Simulation summary

crystal	symmetry	method	result
monoclinic La8AgSn2	C2/m	r2SCAN	ε2 at 0.5 eV excluding the intraband (Drude) term 84; ε2 at 0.75 eV excluding the intraband (Drude) term 53; ε2 at 1 eV excluding the intraband (Drude) term 39; ε2 at 1.25 eV excluding the intraband (Drude) term 33; ε2 at 1.5 eV excluding the intraband (Drude) term 27; ε2 at 2 eV excluding the intraband (Drude) term 18
trigonal Yb2In3Ga	P3m1	r2SCAN	ε2 at 3 eV excluding the intraband (Drude) term 18; ε2 at 5 eV excluding the intraband (Drude) term 5.0
monoclinic BiCu2Se3	C2/m	r2SCAN+rVV10	ε2 at 0.5 eV excluding the intraband (Drude) term 19; ε2 at 0.75 eV excluding the intraband (Drude) term 10; ε2 at 1 eV excluding the intraband (Drude) term 5.7; ε2 at 1.25 eV excluding the intraband (Drude) term 2.3; ε2 at 1.5 eV excluding the intraband (Drude) term 2.0; ε2 at 2 eV excluding the intraband (Drude) term 8.4
Ti2Co3In	P4/mmm	r2SCAN	ε2 at 0.5 eV excluding the intraband (Drude) term 9.0; ε2 at 0.75 eV excluding the intraband (Drude) term 13; ε2 at 1 eV excluding the intraband (Drude) term 18; ε2 at 1.25 eV excluding the intraband (Drude) term 25; ε2 at 1.5 eV excluding the intraband (Drude) term 20; ε2 at 2 eV excluding the intraband (Drude) term 28
orthorhombic Cu7As	Pmmn	r2SCAN+rVV10	ε2 at 3 eV excluding the intraband (Drude) term 7.4; ε2 at 5 eV excluding the intraband (Drude) term 6.9
tetragonal CaMg4Pd5	P4/mmm	r2SCAN	ε2 at 0.5 eV excluding the intraband (Drude) term 61; ε2 at 0.75 eV excluding the intraband (Drude) term 33; ε2 at 1 eV excluding the intraband (Drude) term 27; ε2 at 1.25 eV excluding the intraband (Drude) term 14; ε2 at 1.5 eV excluding the intraband (Drude) term 9.4; ε2 at 2 eV excluding the intraband (Drude) term 9.3
monoclinic Sr2NiSb2	C2/m	r2SCAN+rVV10	ε2 at 3 eV excluding the intraband (Drude) term 7.0; ε2 at 5 eV excluding the intraband (Drude) term 7.0
monoclinic BaLa5S6	C2/m	r2SCAN+rVV10	ε2 at 0.5 eV excluding the intraband (Drude) term 9.6; ε2 at 0.75 eV excluding the intraband (Drude) term 3.2; ε2 at 1 eV excluding the intraband (Drude) term 2.1; ε2 at 1.25 eV excluding the intraband (Drude) term 1.5; ε2 at 1.5 eV excluding the intraband (Drude) term 1.3; ε2 at 2 eV excluding the intraband (Drude) term 1.6
FeIr5Al4	P4/mmm	r2SCAN	ε2 at 0.5 eV excluding the intraband (Drude) term 36; ε2 at 0.75 eV excluding the intraband (Drude) term 30; ε2 at 1 eV excluding the intraband (Drude) term 26; ε2 at 1.25 eV excluding the intraband (Drude) term 24; ε2 at 1.5 eV excluding the intraband (Drude) term 22; ε2 at 2 eV excluding the intraband (Drude) term 17
hexagonal Ca2CuAuAs2	P-6m2	r2SCAN	ε2 at 0.5 eV excluding the intraband (Drude) term 9.0; ε2 at 0.75 eV excluding the intraband (Drude) term 7.1; ε2 at 1 eV excluding the intraband (Drude) term 4.7; ε2 at 1.25 eV excluding the intraband (Drude) term 4.1; ε2 at 1.5 eV excluding the intraband (Drude) term 5.4; ε2 at 2 eV excluding the intraband (Drude) term 17
tetragonal ScTiRh2	P4/mmm	r2SCAN	ε2 at 3 eV excluding the intraband (Drude) term 17; ε2 at 5 eV excluding the intraband (Drude) term 10
YMgAg2	Fm-3m	r2SCAN	ε2 at 3 eV excluding the intraband (Drude) term 6.9; ε2 at 5 eV excluding the intraband (Drude) term 6.9